{"formula": "Se-for-Te substitution in a freestanding 2H-phase MoTe2 monolayer", "xc": "rev-vdW-DF2", "favoured charge state q for E_F in the middle of the gap [e]": 0.00}
{"formula": "In_6 cluster on the clean TiN(100) surface", "case": "without surface reaction", "xc": "r2SCAN+rVV10", "remark": "this method missed its lab check; a larger cell may hold a lower, longer shape", "energy of the heaped or upright form less the flat-lying form [eV]": 0.27}
{"formula": "4H-SiC", "case": "Ru_C defect, 4H, C(k) site, neutral charge state, defect concentration 1×10²⁰ cm⁻³, directionally averaged", "xc": "HSE06 (partly with r2SCAN force constants) + T-matrix and Boltzmann transport", "remark": "the same calculation in r2SCAN missed its lab check; from a small supercell, whose images affect the defect strongly; rough, as it relaxed to another structure than r2SCAN's; that move may be an artifact of one k-point", "lattice contribution to thermal conductivity at 300 K including boundary scattering with L_b = 20 nm [W/(m·K)]": 22.7, "lattice contribution to thermal conductivity at 300 K including boundary scattering with L_b = 100 nm [W/(m·K)]": 43.1, "lattice contribution to thermal conductivity at 300 K including boundary scattering with L_b = 1000 nm [W/(m·K)]": 66.4}
{"formula": "isolated neutral Ca–Ni atom pair", "case": "lowest-energy state found, classical scattering from the repulsive branch, as a function of c.m. collision energy", "xc": "scalar-relativistic ωB97M-V", "remark": "not checked against measurements", "diffusion cross section at 100 eV [Å²]": 3.01, "diffusion cross section at 300 eV [Å²]": 1.83, "diffusion cross section at 1000 eV [Å²]": 0.998, "diffusion cross section at 3000 eV [Å²]": 0.495}